Simulation summary

According to LDA, Co3 Ge2 Pt1 Si2 Zr2 in Pmm2 (superlattice with 1/1 periodicity) (remark: doubtful: it includes the strain energy of another functional's geometry) has an enthalpy of formation of -0.77 eV atom⁻¹.
At the PET-OMat-S (machine-learned potential) level, Cu1 Mo1 Nb1 Ti1 in Pmmm (superlattice with 2/2 periodicity) shows an enthalpy of formation of -0.06 eV atom⁻¹.
According to HSE06, LaYTa2O8 in P2 (1 + 1 superlattice) has an enthalpy of formation of -3.41 eV atom⁻¹.
At the PET-OMat-S (machine-learned potential) level, TaNbN2 in Pmma (1 + 1 superlattice) shows an enthalpy of formation of -1.09 eV atom⁻¹.